Computed values

Within optB88-vdW//rev-vdW-DF2, CC(O)CHC(O)O* → OC(O)CHCO* + C* on Rh(100) (remark: not checked against measurements) is found to have a surface reaction energy ΔE, each adsorbate in its own cell of -0.91 eV.